Computed values

According to a mean-field microkinetic model on optB88-vdW//rev-vdW-DF2 (worse than guessing on published processes), thermal ALD of Pt on Pt(111) from PtF6, then H2O (doses: 10 Pa for 2 s then 100 Pa for 10 s, with 5 s purges) (remark: this model missed its lab check; saturation is unsure, as dense layers rebuild the surface; no growth of Pt; that may be false, as this functional puts deposition too far uphill) has a net growth per cycle (GPC) of Pt at 200 °C of 0.00 atoms/nm².